Calculated properties

Within r²SCAN, Zn₆AuCu₃ [No. 11] is found to have a formation energy per atom of -0.11 eV per atom.

Sc5GaSn3 [P63/mcm] was studied in r²SCAN, where its formation energy per atom equals -0.73 eV per atom.

Cu₆Pt₅ [No. 1] was studied in r²SCAN, where its formation energy per atom equals -0.13 eV per atom.

TaCoRbS₃ [No. 11] was studied in r²SCAN, where its formation energy per atom equals -1.13 eV per atom.

Within r²SCAN, Pt₂Mg₄LaBa [No. 38] is found to have a formation energy per atom of -0.66 eV per atom.

IrCu₂Cs₂O₆ [No. 166] was studied in r2SCAN+U, where its formation energy per atom equals -1.05 eV per atom.

Within r2SCAN+U, K2TlNpBr6 [P21/c] is found to have a formation energy per atom of -1.79 eV per atom.

Within r²SCAN, Pt₃CaGe₂ [No. 12] is found to have a formation energy per atom of -0.80 eV per atom.